Computed values

Compound	Space group	System	Functional	Remark	Result
VCsSe3	C2221	(110) slab, 6.5 Å film	r2SCAN	-	calculated band gap 0.00 eV
Y5Te	P4/mmm	-	rev-vdW-DF2	-	density of states within about 0.2 eV of the Fermi level 1.514 states/eV per atom
Zn4Au3Ba2Ge	P-4m2	neutral Zn vacancy defect (site 2 of 3), 30-atom cell, from the pure elements	r2SCAN+SOC	doubtful: it includes the strain energy of another functional's geometry	defect formation energy 0.69 eV
AlZr4C2Sb	P-6m2	(11-20) slab, 5.0 Å film	r2SCAN	-	density of states within about 0.2 eV of the Fermi level 0.586 states/eV per atom
Nb4Te7S	P3m1	-	LAK	-	calculated band gap 0.00 eV
CaTiIr2Ge	I-4m2	neutral Ti-on-Ca antisite, 25-atom cell, from the pure elements	LDA	doubtful: it includes the strain energy of another functional's geometry	defect formation energy 1.60 eV
Ta3FeS6	P6322	Mn substituting for Fe, 1 in 4	optPBE-vdW	-	density of states within about 0.4 eV of the Fermi level 0.325 states/eV per atom; spin polarisation near the Fermi level 12.06 %; net spin moment of the cell 6.428 μB; largest spin moment on one atom 3.850 μB
AuCu2	I4/mmm	-	r2SCAN+SOC	-	density of states within about 0.4 eV of the Fermi level 0.297 states/eV per atom